## nitrided SiO2 film on the polar 4H-SiC surfaces, C atom (bonded to 1 H at 1.09 Å and 3 Si at 1.84 to 1.95 Å; bonded to the added H; 0.8 Å into the 4H-SiC from the interface at the C face (000-1) of 4H-SiC) at interstitial H (charge -1; 0.2 Å into the amorphous SiO2 from the interface at the C face (000-1) of 4H-SiC) in a stack
DFT-HSE06 results
remark: one small model of the interface; atoms move off their sites
ground-state IAO charge of C: -1.00 e